Calculated properties

compound  space group  system  theory  remark  result
Al3PAs2  I-4m2, No. 119  Va_As (q = 0) center, 54-atom cell  DFT (r2SCAN)  -  calculated HOMO-LUMO gap 0.000 eV
AgFeMo2O8  P2  neutral Cu interstitial, 24-atom cell  hybrid DFT (HSE06)  not the ground state  calculated HOMO-LUMO gap 0.930 eV; net spin magnetization integrated over the cell 9 Bohr magnetons; largest local spin magnetic moment μ_spin 3.919 Bohr magnetons
WMo3O12  Pm, No. 6  P_O center (site 4 of 12), 2.08% P  HSE06@PBE  -  calculated HOMO-LUMO gap 1.233 eV; net spin magnetization integrated over the cell 1 Bohr magnetons; largest local spin magnetic moment μ_spin 0.236 Bohr magnetons
TiSnSe4  P3m1, No. 156  Bi_Sn center, 1 in 4  DFT (LDA)  -  calculated HOMO-LUMO gap 0.000 eV
BiSb3Te6  Cm, No. 8  -  PBE+D3(BJ)  -  calculated HOMO-LUMO gap 0.022 eV
Ge2Si  P3m1  Ga substituting for Si (site 1 of 2), under +4.5% of biaxial strain in the (0001) plane ({111} on the underlying cubic axes), 1 in 8  PW91  -  calculated HOMO-LUMO gap 0.000 eV
Cd4SSe3  Cm, No. 8  Bi_Se center (site 1 of 3), 1 in 12  DFT-PBE  doubtful: the moment doesn't fit the electron count, so bands are partly filled on this k-mesh  calculated HOMO-LUMO gap 0.000 eV
W3MoSe8  P-6m2, No. 187  Va_W (q = 0) center (site 2 of 2), 36-atom cell  r2SCAN+D3(BJ)  -  calculated HOMO-LUMO gap 0.000 eV
Ga3AlN3P  Cm  -  DFT (LDA)  -  calculated HOMO-LUMO gap 0.024 eV
spinel zinc orthostannate  -  -  DFT-PBEsol  -  calculated HOMO-LUMO gap 0.400 eV
Ta3S2  Aem2, No. 39  W_Ta center (site 4 of 4), 1 in 24  DFT-PBE  -  calculated HOMO-LUMO gap 0.000 eV
Ga6As5Sb  R3, No. 146  Si_As center (site 3 of 3), 20% Si  DFT-PBEsol  -  calculated HOMO-LUMO gap 0.000 eV
In4PAsSb2  I-4  Se substituting for Sb (site 1 of 2), 1 in 8  DFT (LDA)  -  calculated HOMO-LUMO gap 0.000 eV
GaB3As3Sb  Pmm2, No. 25  Va_B (q = 0) center (site 2 of 3), 32-atom cell  DFT-PBEsol  -  calculated HOMO-LUMO gap 0.000 eV
Al3InGa2N6  P1, No. 1  Mn_Al center (site 2 of 3), 1 in 9  r2SCAN+rVV10  -  calculated HOMO-LUMO gap 0.421 eV
Sn5Ge2Si5  Pmm2, No. 25  -  DFT (r2SCAN)  -  calculated HOMO-LUMO gap 0.000 eV